{"compound": "NiTi6N7", "space_group": "No. 139", "method": "r²SCAN", "incompressibility [GPa]": 288}
{"compound": "MgPt7", "space_group": "No. 225", "method": "r²SCAN", "incompressibility [GPa]": 242}
{"compound": "Ni2TaO4", "space_group": "No. 10", "method": "r2SCAN+U", "incompressibility [GPa]": 100}
{"compound": "MnFe2O4", "space_group": "P3m1", "method": "r2SCAN+U+rVV10", "incompressibility [GPa]": 121, "experimental value": "MnFe2O4 (spinel, Fd-3m): bulk modulus 185 GPa"}
{"compound": "ferrosoferric oxide", "space_group": "No. 12", "method": "r2SCAN+U", "incompressibility [GPa]": 182, "experimental value": "Fe3O4 (magnetite (spinel), Fd-3m): bulk modulus 183 GPa (298 K, isothermal, K' fixed at 4.0, X-ray diffraction)"}
{"compound": "MnVO3-II", "method": "r2SCAN+U", "incompressibility [GPa]": 198}
{"compound": "BaSn2As2", "space_group": "No. 105", "method": "r2SCAN+rVV10", "incompressibility [GPa]": 41}
{"compound": "Cu3FeGaRh3O9", "space_group": "No. 156", "method": "r2SCAN+U", "incompressibility [GPa]": 193}
{"compound": "ScMo3Mn8Al6C6", "space_group": "No. 8", "method": "r²SCAN", "incompressibility [GPa]": 113}
{"compound": "SrIn2", "space_group": "No. 194", "method": "r²SCAN", "incompressibility [GPa]": 39}
{"compound": "Hf3ZrCrFeAl6", "space_group": "No. 160", "method": "r²SCAN", "incompressibility [GPa]": 125}
{"compound": "PaFe2", "space_group": "Fd-3m", "method": "r²SCAN", "incompressibility [GPa]": 129}
{"compound": "LiSr6Cu2O9", "space_group": "No. 71", "method": "r2SCAN+U", "incompressibility [GPa]": 101}
{"compound": "WRe3C2", "space_group": "No. 156", "method": "r²SCAN", "incompressibility [GPa]": 400}
{"compound": "CmFe2", "space_group": "No. 227", "method": "r²SCAN", "incompressibility [GPa]": 102}
{"compound": "Sr2LaMn2FeO9", "space_group": "P-3c1", "method": "r2SCAN+U", "incompressibility [GPa]": 182}
{"compound": "ScZrMn3Co", "space_group": "No. 186", "method": "r²SCAN", "incompressibility [GPa]": 95}
{"compound": "FrNdCdPo2Te", "space_group": "No. 63", "method": "r2SCAN+rVV10", "incompressibility [GPa]": 21}
{"compound": "Ti3CrC4", "space_group": "Cmmm", "method": "r²SCAN", "incompressibility [GPa]": 261}
{"compound": "YNiZn4", "space_group": "No. 187", "method": "r²SCAN", "incompressibility [GPa]": 100}
{"compound": "Fe3Sn", "space_group": "No. 221", "method": "r²SCAN", "incompressibility [GPa]": 141}
{"compound": "MnCoSn4", "space_group": "No. 124", "method": "r²SCAN", "incompressibility [GPa]": 69}
{"compound": "BaMgSb2", "space_group": "Pnma", "method": "r2SCAN+rVV10", "incompressibility [GPa]": 37}
{"compound": "MoZn3", "space_group": "No. 221", "method": "r²SCAN", "incompressibility [GPa]": 154}
{"compound": "Ba3Fe2Sc2P2O5", "space_group": "No. 139", "method": "r²SCAN", "incompressibility [GPa]": 91}
{"compound": "calcium nitride", "space_group": "No. 87", "method": "r²SCAN", "incompressibility [GPa]": 26}
{"compound": "NiOs2O6", "space_group": "No. 136", "method": "r2SCAN+U", "incompressibility [GPa]": 229}
{"compound": "BeB9O13(OH)3", "space_group": "No. 1", "method": "r²SCAN", "incompressibility [GPa]": 145}
{"compound": "Rh2CdZn", "space_group": "Fm-3m", "method": "r²SCAN", "incompressibility [GPa]": 172}
{"compound": "ZnV4S8", "space_group": "No. 216", "method": "r²SCAN", "incompressibility [GPa]": 77}
{"compound": "PbIn2Se4", "space_group": "No. 62", "method": "r2SCAN+rVV10", "incompressibility [GPa]": 57}
{"compound": "Cs4AgI3", "space_group": "No. 229", "method": "r²SCAN", "incompressibility [GPa]": 11}